Calculated properties

Q: What does r2SCAN give for a Si dangling bond (backed by two Ge and one O) with P in place of the Si near the interface of HfO2/SiO2 on Si0.75Ge0.25(001) strained to Si (d = 0.4 Å from interface 4 into Si₀.₇₅Ge₀.₂₅, lower Si₀.₇₅Ge₀.₂₅(001)/SiO₂ interface) (remark: one site in one model; shallow levels aren't counted)?
A: The thermodynamically stable charge state for all Fermi levels in the Si₀.₇₅Ge₀.₂₅ gap is 0.00 e.